## Sr/Ta co-doped tetragonal HfO2 (P42/nmc) with 3.12% Sr and 6.25% Ta on the cation sites, unstressed, disorder represented by a single Hf29Ta2SrO64 quasirandom cell
LDA results
remark: not checked against measurements; the tetragonal cell is distorted, and is tetragonal only on average
short lattice constant of the pseudocubic cell: 5.041 Å
b_pc (a_pc ≤ b_pc ≤ c_pc): 5.044 Å
long-axis lattice parameter of the pseudocubic cell: 5.088 Å

## bare (110)-oriented tungsten surface, ordered monolayer of the phosphonic acid C7H9O3P (R-PO(OH)2 → RPO3H* + ½ H2, R = benzyl), 3.54 molecules/nm², 1 per cell
BEEF-vdW on rev-vdW-DF2 geometries results
remark: not checked against measurements
reaction energy per molecule relative to the uncoated surface and gas-phase molecules (negative = favorable): -2.41 eV
φ (uncoated substrate): 5.05 eV